First-principles data

[HSE06 + Boltzmann transport with a constant mean free path] LaRu2Ge2 in I4/mmm, no. 139, cell and coordinates from the r²SCAN meta-GGA (remark: not checked against measurements): transverse orbital magnetoresistance Δρ/ρ (averaged over three axes, with field times mean free path at 100 T nm) = 0.55 %, transverse orbital magnetoresistance Δρ/ρ (averaged over three axes, with field times mean free path at 1000 T nm) = 19 %, longitudinal orbital magnetoresistance Δρ/ρ (averaged over three axes, with field times mean free path at 100 T nm) = 0.14 %, longitudinal orbital magnetoresistance Δρ/ρ (averaged over three axes, with field times mean free path at 1000 T nm) = 2.8 %